Simulation summary

Sn₃Pb₃Se₅Te (P3m1, trigonal) | MACE-MPA-0 (machine-learned potential) (remark: without LO-TO splitting) | highest phonon wavenumber at q = 0 (without LO–TO splitting) 158 cm⁻¹
Rb₂VF₄ (I4/mmm, tetragonal), two-up, one-down spin sequence | PBEsol | net magnetization 0.1 Bohr magnetons per atom
Mg₂ZnO₃ (I4/mmm, tetragonal), (100) in-plane biaxial strain of +1% | mBJ (remark: doubtful) | hole eff. mass (directional harmonic avg.) 1.003 mₑ
CoIn₂PbO₆ (R3, rhombohedral) | PBEsol | E_form -1.2 eV/atom